r²SCAN run on Nb5CuB3 (I4/mcm) finished: volume per atom = 13.1 Å3/atom